DFT results

crystal  system  theory  result
gaseous WCl5(SMe)⁻  doublet, anion of: pentachloro(methanethiolato)tungsten  ωB97X-D3(BJ)  charge on the W atom from Hirshfeld population analysis (HPA) 0.41 e; least positive chlorine partial atomic charge (Hirshfeld) -0.31 e; highest Hirshfeld charge on any Cl atom -0.23 e; Hirshfeld charge on the methanethiolato ligand -0.17 e; net Hirshfeld spin population at the W site 0.79; lowest spin population on an individual chlorine atom from Hirshfeld analysis 0.03
gaseous WOCl4(PMe3)  name: tetrachlorooxo(trimethylphosphine)tungsten  ωB97X-D3(BJ)  charge on the W atom from Hirshfeld population analysis (HPA) 0.55 e; charge on the O atom from Hirshfeld population analysis (HPA) -0.26 e; least positive chlorine partial atomic charge (Hirshfeld) -0.28 e; highest Hirshfeld charge on any Cl atom -0.11 e; Hirshfeld charge on the trimethylphosphine ligand 0.37 e